formula; space group; case; method; remark; theoretical widest gap near the Fermi level [eV]; theoretical gap between filled and empty levels [eV]
Hg2ZnTe3; C2, no. 5; at a (100) biaxial strain of -2%, indices referred to the ordered structure's axes; r2SCAN+D3(BJ); -; 0.613; 0.613
Bi2O2Se; I4/mmm, no. 139; -; HSE06@PBE; -; 1.208; 1.208
InScAlN3; P3m1; O substituting for N (next to 3 In and 3 Sc), 16.7% O; DFT-PBE; -; 0.282; 0.000
ordered Zn2Sn0.5Si0.5O4; F-43m, no. 216; N on the O site (N_O) (1-fold site), sublattice concentration 1/32; DFT-HSE06; doubtful; 1.521; 1.521